First-principles data

Q: What does r²SCAN+D4 give for Zr₃Te₂ (I4/mmm, #139)?
A: The ρ_calc is 6.75 g cm⁻³, the energy relative to competing phases is 37 meV/atom and the D(EF) is 0.37 per eV per atom.

Q: What does r²SCAN+U give for MnMo₂O₈ (P-1, #2)?
A: The ρ_calc is 5.08 g cm⁻³.

Task: estimate the HSE06+D3 result for Bi2O2S (I4/mmm).
Answer: theoretical direct band gap 2.38 eV, theoretical Eg (with SOC) 1.23 eV, ρ_calc 9.54 g cm⁻³ and energy relative to competing phases -38 meV/atom

Q: What does DFT (r2SCAN) give for NbNBr (Pmmn, #59)?
A: The V/N is 20.3 Å³ per atom.

Task: estimate the r²SCAN+U result for SnVF₆ (R-3, #148).
Answer: magnetic moment 0.00 μB per atom

Q: What does DFT (r2SCAN) give for Ba2(BO3)(NO3) (Pmm2)?
A: The magnetic moment is 0.00 μB per atom.

Q: What does hybrid DFT (HSE06) give for AlOF (Pnma, #62)?
A: The formation energy from the elements is -3.33 eV atom⁻¹.

Task: estimate the DFT (r2SCAN) result for Li3Ni6BeB2 (R-3m).
Answer: G 54 GPa and tensile modulus 137 GPa

Task: estimate the r²SCAN+U+rVV10 result for CsMnBrCl₃ (Cmcm, #63).
Answer: ρ_calc 3.42 g cm⁻³, energy relative to competing phases 122 meV/atom and D(EF) 0.12 per eV per atom

Task: estimate the r²SCAN+U result for Ca2FeGaO5 (Ima2).
Answer: ρ_calc 4.28 g cm⁻³ and energy relative to competing phases -9 meV/atom

Task: estimate the DFT-PBE result for CsRbAu2 (P-62m).
Answer: theoretical direct band gap 1.30 eV

Q: What does hybrid DFT (HSE06) give for LiV₃O₄ (I4/mmm, #139)?
A: The theoretical direct band gap is 0.95 eV and the ρ_calc is 5.07 g cm⁻³.

Task: estimate the hybrid DFT (HSE06) result for HClO (P2₁2₁2₁, #19).
Answer: theoretical energy gap 4.43 eV

Q: What does rev-vdW-DF2 give for Cs₂Ta₃I₆Cl₃ (C2/m, #12)?
A: The ρ_calc is 5.45 g cm⁻³ and the energy relative to competing phases is 20 meV/atom.

Task: estimate the hybrid DFT (HSE06) result for LiPbIF2 (P4mm).
Answer: theoretical energy gap 3.82 eV

Q: What does DFT-PBE give for LaBiCu2S4 (P-1)?
A: The ρ_calc is 6.06 g cm⁻³, the energy relative to competing phases is 40 meV/atom and the cohesive energy Ec is 4.10 eV atom⁻¹.